At the HSE06+D3(BJ) level, Sn4Se3S3 (P2/m, No. 10) shows a calculated bandgap energy of 0.00 eV.
According to DFT (r2SCAN), SrCaZrPbO6 (R3, No. 146) (uniaxial strain ∥ [1-100]: +1.6%) has a calculated bandgap energy of 2.87 eV.
According to BLYP, NbFeCoSi (F-43m, No. 216) has a calculated bandgap energy of 0.00 eV.
According to LAK, Sc2S3 (R-3c, No. 167) has a calculated bandgap energy of 2.18 eV. When Sc2S3 (Fddd) is measured, the band gap is 2.78 eV.
According to mBJ, Ag2HgGeS4 (I-42m) has a calculated bandgap energy of 1.19 eV.
According to hybrid DFT (HSE06), Li2ZnGeTe4 (I-4, No. 82) has a calculated bandgap energy of 1.80 eV.
At the WC level, K2Li4BiAs (Pmm2, No. 25) shows a calculated bandgap energy of 0.28 eV.
According to DFT (r2SCAN), NbTi2Ru (P4/mmm, No. 123) has a calculated bandgap energy of 0.00 eV.
At the r²SCAN+rVV10 level, Hf2Pt2Se7Te (Pm) shows a calculated bandgap energy of 0.00 eV.
According to DFT (LDA), CrB-type NiB (+6.75% [100]/[010] shear strain) has a calculated bandgap energy of 0.00 eV. Experiment gives unstrained NiB (Cmcm) a band gap of 0 eV (metallic, no gap).
At the DFT (PBEsol) level, BaP (C2/m, No. 12) shows a calculated bandgap energy of 0.00 eV.
At the hybrid DFT (HSE06) level, La2O3 (R-3, No. 148) shows a calculated bandgap energy of 4.95 eV. As measured, La2O3 (P-3m1) has a band gap of 5.4 eV.